Simulation summary

According to r2SCAN+D3(BJ), a neutral P interstitial in zinc-blende GaP in F-43m (32-atom cell, Ga-rich) has a formation energy E_f of 5.51 eV.

At the r2SCAN meta-GGA level, a neutral germanium-on-tungsten antisite defect (Ge_W) in WGeSi in I4mm (27-atom cell, chemical potentials of the pure elements) (remark: doubtful: it includes the strain energy of another functional's geometry) shows a formation energy E_f of 4.78 eV.

At the r2SCAN+rVV10 level, a neutral germanium interstitial (Ge_i) in Sn2GeSi9 in P31m (36-atom cell, chemical potentials of the pure elements) (remark: doubtful) shows a formation energy E_f of 3.04 eV.

According to TPSS, a neutral W vacancy (next to 2 Ge and 8 Si) in W3Ge2Si4 in Fmm2 (27-atom cell, from the pure elements) (remark: doubtful: it includes the strain energy of another functional's geometry) has a formation energy E_f of 3.18 eV.

According to r2SCAN meta-GGA, a neutral hafnium vacancy defect (Vac_Hf) (site 1 of 2) in ZrHf3C4 in R-3m (32-atom cell, chemical potentials of the pure elements) (remark: doubtful: it includes the strain energy of another functional's geometry) has a formation energy E_f of 10.20 eV.

According to PBE+D3, a neutral zinc vacancy defect (Vac_Zn) (site 3 of 5) in Zn5Mg2O7 in R3m (42-atom cell, chemical potentials of the pure elements) (remark: doubtful: it includes the strain energy of another functional's geometry) has a formation energy E_f of 5.59 eV.

At the r2SCAN meta-GGA level, a neutral silicon vacancy defect (Vac_Si) (next to 3 Pd, 2 Pt, 5 Si and 3 Ti) in Pd3Pt2Ti3Si8 in Pm (32-atom cell, chemical potentials of the pure elements) (remark: doubtful: it includes the strain energy of another functional's geometry) shows a formation energy E_f of 0.34 eV.

According to MACE-MPA-0 (machine-learned potential), a neutral molybdenum vacancy defect (Vac_Mo) (next to 6 Se) in MoSSe in P-6m2 (24-atom cell, chemical potentials of the pure elements) (remark: doubtful: it includes the strain energy of another functional's geometry) has a formation energy E_f of 3.92 eV.

At the r2SCAN meta-GGA level, a neutral carbon interstitial (C_i) in NbHf2CN2 in P3m1 (24-atom cell, chemical potentials of the pure elements) shows a formation energy E_f of 4.02 eV.

According to DFT (PBEsol), a neutral lanthanum-on-terbium antisite defect (La_Tb) in Co4LaTb in F-43m (24-atom cell, chemical potentials of the pure elements) has a formation energy E_f of 0.49 eV.

At the DFT (PBE) level, a neutral O interstitial in Ti2CN in R-3m (28-atom cell, from the pure elements) (remark: doubtful: it includes the strain energy of another functional's geometry) shows a formation energy E_f of 3.21 eV.

At the DFT (PBEsol) level, a neutral C interstitial in LiCoAs in P4/nmm (24-atom cell, from the pure elements) shows a formation energy E_f of 2.09 eV.

At the MACE-MPA-0 (machine-learned potential) level, a neutral carbon vacancy defect (Vac_C) (next to 6 Ti) in AlTaTiC in P-3m1 (32-atom cell, chemical potentials of the pure elements) shows a formation energy E_f of 3.01 eV.

According to DFT (PBEsol), the neutral lithium interstitial (Li_i) in ZnHg2CdS4 in Amm2 (32-atom cell, chemical potentials of the pure elements) has a formation energy E_f of -0.70 eV.

At the rVV10 level, a neutral selenium vacancy defect (Vac_Se) (next to 3 Ge) in SnGeSeTe in Pm (32-atom cell, chemical potentials of the pure elements) shows a formation energy E_f of 2.08 eV.

At the PET-OMat-S (machine-learned potential) level, a neutral Ni-on-S antisite (site 2 of 2) in NiPS3 in C2/m (30-atom cell, from the pure elements) (remark: doubtful: it includes the strain energy of another functional's geometry) shows a formation energy E_f of 1.19 eV.